Formula  System  Method  Remark  Formation energy (q = 0) [eV]  Formation energy (q = -1) [eV]  Formation energy (q = -2) [eV]  Formation energy (q = -3) [eV]
a Ga vacancy near the interface of Al2O3 on GaN(0001)  4.2 Å into the GaN from interface 2, the N face, (000-1), of GaN against Al2O3, at a site bonded to 4 N, Fermi level at the VBM of GaN, against α-Ga  HSE06  one site in one model; a hybrid's energy for a metal is a doubtful reference; not checked against measurements  7.84  9.27  11.07  13.27